DFT (r2SCAN) gives alpha-PbO2-type GeO2 [Pbcn] a calculated band gap of 2.59 eV. Experiment gives GeO2 (rutile, P42/mnm) a band gap of 4.6 eV.

HSE06@PBE gives ZnGa2S2Se2 [C2] a calculated band gap of 2.77 eV.